Within LDA, gallium phosphide (GaP) is found to have a Vickers hardness (empirical model) of 8.014 GPa, an aggregate compressional wave velocity V_P of 6.256 km s⁻¹, an isotropic aggregate V_S of 3.569 km s⁻¹ and a Debye temperature from elastic wave velocities of 434.6 K. In experiments on it, the Knoop hardness is 964 kgf/mm² (zincblende), the longitudinal speed of sound is 6.32 km/s (298 K), the transverse speed of sound is 3.75 km/s and the Debye temperature is 456 K (zincblende).